Computed values

[r2SCANh] rhombohedral ZnInAsTe (R3m, no. 160): total magnetic moment per atom = 0.00 Bohr magnetons per atom